DFT results

Formula	Symmetry	Method	Result
Bi2La3S	No. 164	r²SCAN+rVV10	interband part of Im ε(ω) at a photon energy of 3 eV 9.9; interband part of Im ε(ω) at a photon energy of 5 eV 8.7
YHf2Ga4	I4/mmm	r2SCAN	interband part of Im ε(ω) at a photon energy of 0.5 eV 55; interband part of Im ε(ω) at a photon energy of 0.75 eV 43; interband part of Im ε(ω) at a photon energy of 1 eV 23; interband part of Im ε(ω) at a photon energy of 1.25 eV 21; interband part of Im ε(ω) at a photon energy of 1.5 eV 20; interband part of Im ε(ω) at a photon energy of 2 eV 13
Ti2CTe	No. 160	r2SCAN	interband part of Im ε(ω) at a photon energy of 3 eV 12; interband part of Im ε(ω) at a photon energy of 5 eV 13
AgGe3Te4	No. 6	r²SCAN+rVV10	interband part of Im ε(ω) at a photon energy of 0.5 eV 36; interband part of Im ε(ω) at a photon energy of 0.75 eV 36; interband part of Im ε(ω) at a photon energy of 1 eV 20; interband part of Im ε(ω) at a photon energy of 1.25 eV 35; interband part of Im ε(ω) at a photon energy of 1.5 eV 36; interband part of Im ε(ω) at a photon energy of 2 eV 37